DFT results

| compound | symmetry | system | functional | result |
|---|---|---|---|---|
| HfCo$_5$ | F$\bar{4}$3m | - | PBEsol | bulk modulus B 214 GPa |
| C$_6$H$_6$BIO$_2$ | P$\bar{1}$ | pressurized to 1 GPa | rev-vdW-DF2 | calculated VBM–CBM gap 3.22 eV |